First-principles data

Intact adsorbed HCOOH on Ru(0001) (clean surface) (coverage 0.99 per nm²) was studied in r²SCAN on r²SCAN+rVV10 geometries (remark: at best metastable, as a reacted form is lower), where its work function with the adsorbate equals 4.41 eV.